| Compound | Symmetry | Case | Theory | Remark | Result | lab value |
|---|---|---|---|---|---|---|
| trigonal Mo3ZrSe8 | P-3m1, no. 164 | on the lattice of Hf3ZrSe8 | SOGGA | - | density of states within about 0.4 eV of the Fermi level 0.825 states/eV per atom; largest spin moment on one atom 0.000 μB | - |
| monoclinic ordered Hf0.5Zr0.5Mg5 | C2/m, no. 12 | - | DFT-PBEsol | - | density of states within about 0.4 eV of the Fermi level 0.655 states/eV per atom; highest zone-centre vibration of the computed cell 273.5 cm⁻¹; energy of mixing from HfMg5 and ZrMg5 in the Cmmm structure 0.281 meV/atom | - |
| trigonal Mo3SnS7Te | P3m1, no. 156 | -0.5% uniaxial strain along [1-100] | HSE06+D3(BJ) | - | density of states within about 0.4 eV of the Fermi level 0.054 states/eV per atom; energy relative to the unstrained cell 0.297 meV/atom; uniaxial stress, positive in tension -1.039 GPa | - |
| cubic Co5In3 | Im-3m, no. 229 | - | DFT-r2SCAN | - | density of states within about 0.4 eV of the Fermi level 0.797 states/eV per atom; spin polarisation near the Fermi level -51.73 %; highest zone-centre vibration of the computed cell 260.5 cm⁻¹; largest spin moment on one atom 2.188 μB | - |
| tetragonal NiPdO2 | I4_122, no. 98 | - | r2SCAN+rVV10 | - | density of states within about 0.4 eV of the Fermi level 0.366 states/eV per atom | - |
| tetragonal GdCo2Si2 | P4/mmm, no. 123 | on the lattice of GdIr2Si2 | DFT-PBEsol | - | density of states within about 0.4 eV of the Fermi level 0.792 states/eV per atom; spin polarisation near the Fermi level 13.66 %; highest zone-centre vibration of the computed cell 338.8 cm⁻¹; largest spin moment on one atom 7.022 μB | - |
| NbRhPtZn | F222 | - | DFT-r2SCAN | - | density of states within about 0.4 eV of the Fermi level 0.437 states/eV per atom | - |
| cubic vanadium metal | Im-3m, no. 229 | - | DFT-PBEsol | - | density of states within about 0.4 eV of the Fermi level 1.634 states/eV per atom; Drude plasma energy (mean over directions) 8.431 eV; resistivity times mean free path, ρλ (mean over directions) 3.372 10⁻¹⁶ Ω m² | plasma energy = 5.2 eV |
| Sr7CaAs4 | R3m | - | r2SCAN+SOC | - | density of states within about 0.4 eV of the Fermi level 0.483 states/eV per atom | - |
| trigonal ZrTiMoN3 | P312, no. 149 | - | HISS | - | density of states within about 0.4 eV of the Fermi level 0.268 states/eV per atom | - |
| orthorhombic ZnGaSnSb3 | Imm2, no. 44 | - | r2SCAN+SOC | doubtful | density of states within about 0.4 eV of the Fermi level 0.064 states/eV per atom | - |
| monoclinic Sc6Bi2SbS3 | C2/m, no. 12 | +1.6% uniaxial strain along [010], other dimensions held | DFT-r2SCAN | - | density of states within about 0.4 eV of the Fermi level 0.481 states/eV per atom; energy relative to the unstrained cell 2.356 meV/atom; uniaxial stress, positive in tension 2.110 GPa | - |
| C16 Al2Cu | - | - | DFT-PBEsol | - | density of states within about 0.4 eV of the Fermi level 0.321 states/eV per atom | - |
| monoclinic WNi3Pt | Cm, no. 8 | - | DFT-PBEsol | - | density of states within about 0.4 eV of the Fermi level 0.963 states/eV per atom; shear modulus (Hill average) 109.5 GPa; Young's modulus (Hill average) 290.1 GPa; highest zone-centre vibration of the computed cell 251.9 cm⁻¹; energy of mixing from WNi4 and WPt4 in the I4/m structure -29.64 meV/atom; Poisson's ratio (Hill average) 0.324 | - |
| monoclinic Sc6BiAs2Se3 | C2/m, no. 12 | - | DFT-PBEsol | - | density of states within about 0.4 eV of the Fermi level 0.440 states/eV per atom; shear modulus (Hill average) 51.07 GPa; Young's modulus (Hill average) 127.8 GPa; Poisson's ratio (Hill average) 0.252; longitudinal speed of sound in a polycrystal 5.167 km/s; transverse speed of sound in a polycrystal 2.976 km/s | - |
| cubic Nb6PdPt | Pm-3, no. 200 | - | OFR2 | - | density of states within about 0.4 eV of the Fermi level 1.091 states/eV per atom; energy of mixing from Nb3Pt and Nb3Pd in the Pm-3n structure -2.335 meV/atom | - |
| orthorhombic W3VSe4Te4 | Pmm2, no. 25 | - | DFT (LDA) | - | density of states within about 0.4 eV of the Fermi level 0.320 states/eV per atom | - |
| cubic PtIn2 | Fm-3m, no. 225 | - | DFT (LDA) | doubtful | density of states within about 0.4 eV of the Fermi level 0.338 states/eV per atom | - |
| tetragonal ScRhNi2 | P4/mmm, no. 123 | - | DFT-r2SCAN | - | density of states within about 0.4 eV of the Fermi level 0.761 states/eV per atom; spin polarisation near the Fermi level -35.99 %; largest spin moment on one atom 0.552 μB | - |
| monoclinic Pt4Ni | C2/m, no. 12 | - | optPBE-vdW | - | density of states within about 0.4 eV of the Fermi level 1.479 states/eV per atom; spin polarisation near the Fermi level -18.70 %; largest spin moment on one atom 0.803 μB | - |
| monoclinic BaSrAu2Sn | C2, no. 5 | - | r2SCAN+D3(BJ) | - | density of states within about 0.4 eV of the Fermi level 0.329 states/eV per atom | - |
| tetragonal Ca2Mg3InZn6 | I4mm, no. 107 | - | DFT-r2SCAN | - | density of states within about 0.4 eV of the Fermi level 0.343 states/eV per atom; highest zone-centre vibration of the computed cell 240.7 cm⁻¹ | - |
| monoclinic Nb4VCrC2N4 | Cm, no. 8 | -1.5% biaxial strain in the (100) plane | DFT-HSE06 | - | density of states within about 0.4 eV of the Fermi level 0.258 states/eV per atom; energy relative to the unstrained cell 10.67 meV/atom; mean in-plane stress, positive in tension -11.63 GPa | - |
| orthorhombic PbGe5SiC | Pmm2, no. 25 | - | HISS+SOC | - | density of states within about 0.4 eV of the Fermi level 0.054 states/eV per atom; energy of mixing from PbGe5Si2 and PbGe5C2 in the Pmm2 structure 56.28 meV/atom | - |
| Ta4GeSi7 | Pmm2 | - | DFT-r2SCAN | - | density of states within about 0.4 eV of the Fermi level 0.266 states/eV per atom | - |
| trigonal HfSnPt3Se10 | P3m1, no. 156 | at 1.5 GPa | r2SCAN+rVV10 | - | density of states within about 0.4 eV of the Fermi level 0.158 states/eV per atom | - |
| tetragonal Zr8Fe3Ni | P422, no. 89 | - | DFT-PBEsol | - | density of states within about 0.4 eV of the Fermi level 1.127 states/eV per atom | - |
| Al2PN | P4/mmm | - | TM | - | density of states within about 0.4 eV of the Fermi level 0.161 states/eV per atom | - |
| cubic trisilver arsenate | P-43n, no. 218 | +3% biaxial strain in the (001) plane | DFT (LDA) | - | density of states within about 0.4 eV of the Fermi level 0.309 states/eV per atom | - |
| monoclinic Y3Sc5O4 | C2, no. 5 | - | DFT-PBEsol | - | density of states within about 0.4 eV of the Fermi level 0.743 states/eV per atom; shear modulus (Hill average) 59.93 GPa; Young's modulus (Hill average) 150.9 GPa; highest zone-centre vibration of the computed cell 466.0 cm⁻¹; energy of mixing from Sc2O and Y2O in the I41/amd structure 44.85 meV/atom; Poisson's ratio (Hill average) 0.259 | - |
| orthorhombic CaAg2Ge2 | Fmmm, no. 69 | - | DFT-PBEsol | - | density of states within about 0.4 eV of the Fermi level 0.312 states/eV per atom | - |
| monoclinic SiGe4C | Cm, no. 8 | - | DFT-HSE06 | - | density of states within about 0.4 eV of the Fermi level 0.024 states/eV per atom; highest zone-centre vibration of the computed cell 666.7 cm⁻¹; energy of mixing from Si5C and Ge5C in the Imm2 structure 35.52 meV/atom | - |